LiFeAs2O7 (C2): calculated and measured properties

Néel temperature. Calculations give 39 K with r2SCAN+U. Experiment gives 35 K (approximate; incommensurate spiral order, neutron powder diffraction).